Calculated properties

[HSE06 hybrid DFT] Co3Pt (I4/mmm), (100) surface, 9.0 Å film (remark: doubtful: it includes the strain energy of another functional's geometry): surface energy = 1.5 J/m²
[r²SCAN+rVV10] Bi3Sb3Se2Te7 (P1), neutral Se interstitial, 30-atom cell, from the pure elements: formation energy = 1.0 eV
[HSE06+D3(BJ)] Al3B5N5P3 (Cm), nanosheet, 2-layer slab (remark: doubtful): ionization potential = 5.3 eV
[SOGGA] Ta3W12Mo (C2/m), Bi substituting for W (site 5 of 6), 1 in 36: density of states within about 0.4 eV of the Fermi level = 0.426 states/eV per atom
[HSEsol+SOC] NaBGeO4(100) slab (I-4), 4.8 Å thick film: calculated band gap = 6.0 eV
[r2SCAN meta-GGA] ordered Zr4Zn1.5Cd0.5O (P1): volume = 18 Å³ per atom
[rev-vdW-DF2] zirconium vanadium nitride Zr4VN4 (I4/m) (remark: doubtful: it includes the strain energy of another functional's geometry): formation energy = -1.6 eV per atom
[r2SCAN meta-GGA] manganese vanadium boride MnVB6 (Cm): density = 4.709 g/cm³, mean distance to the nearest neighbour = 1.820 Å, lattice constant a = 7.446 Å, lattice constant b = 2.957 Å, lattice constant c = 5.843 Å, β of the conventional cell = 110.6 °
[GGA-PBEsol] platinum gallium silicide Pt6Ga8Si (R-3): formation energy = -0.6 eV per atom
[vdW-DF] Pb2SnSSe2(010) slab (Imm2), 12.0 Å thick film: ionization potential = 4.3 eV
[HSE06 hybrid DFT] ordered LaTe0.5Se0.25S0.25 (P2/m), P_Se, site fraction 1/4 (remark: doubtful: the average over energy may be far from the value at the Fermi level itself, and can even change the other way): density of states within about 0.4 eV of the Fermi level = 0.335 states/eV per atom
[optB86b-vdW] Mg8Bi (I4/mmm), (101) surface, 12.1 Å film (remark: doubtful: it includes the strain energy of another functional's geometry): surface energy = 0.8 J/m²
[r2SCAN meta-GGA] Sr-Ag-In-Sn compound Sr2Ag3In4Sn (P-4m2), Sn_In⁰ (site 1 of 3), supercell size: 30 atoms: mean outward shift of the defect site's first shell of neighbours = 0.004 Å, largest shift of a host atom = 0.025 Å
[HSE06 hybrid DFT] sodium strontium arsenide NaSrAs (F-43m), (110) surface, 7.6 Å thick film: calculated smallest direct gap = 1.297 eV
[HSE06 hybrid DFT] V-Pd compound VPd8 (I4/mmm), Zn_Pd (next to 10 Pd and 2 V), site fraction 1/24: substitution energy = -1.5 eV
[r²SCAN+SOC] titanium niobium silicide Ti2NbSi6 (C222), Bi_Si (14-fold site), site fraction 1/24: density of states within about 0.4 eV of the Fermi level = 0.298 states/eV per atom
[r2SCAN meta-GGA] hexagonal Mn3Ge (P63/mmc), Zn_Ge, site fraction 1/6: lattice constant a = 5.464 Å, lattice constant c = 4.399 Å, mean distance from the doped site to its 12 nearest neighbours = 2.717 Å, change in volume per atom = 1.085 %
[GGA-PBEsol] V-Cu-Al compound VCuAl, slab cut parallel to the (001) plane, thickness ≈ 8 Å, Ag substituted for the outermost Cu: work function = 4.6 eV
[MACE-MPA-0 (machine-learned potential)] tungsten vanadium oxide WVO4 (P-421m) (remark: doubtful: it relaxed to a cell whose proportions differ from the given one's by over 8%; without LO-TO splitting): highest zone-center phonon frequency = 710 cm⁻¹
[GGA-PBEsol] lanthanum indium selenide La5InSe4 (I4/m): bulk modulus = 68 GPa
[HSE06 hybrid DFT] Zr-Ru-Fe compound Zr5RuFe4 (P4/mmm), (101) surface, 9.3 Å thick film: net magnetic moment = 0.5 μB per atom
[r²SCAN+D4] CaFAt (P4/nmm): calculated smallest direct gap = 3.908 eV
[r2SCAN meta-GGA] Mo-Co-Ni compound MoCo2Ni (Fmmm): bulk modulus = 276 GPa
[r2SCAN meta-GGA] MgLaPt4Al2 (R-3m), (11-20) surface, 8.6 Å film: work function = 4.2 eV